crystal  symmetry  case  theory  calculated gap between filled and empty levels [eV]
C40 CrSi2  P6222  Ca substituting for Cr, 1 in 9  PBEsol  0.000
wurtzite-stannite SnZnCu2S4  -  substitutional Ga impurity at the Sn site, 1/4 substitution  HSE06  0.000
SnGe3S2Se2  R3m, No. 160  neutral Ge vacancy (site 2 of 3), 32-atom supercell  HSE06  0.000
Ga4In3AsSb6  P1, No. 1  -  TM  0.028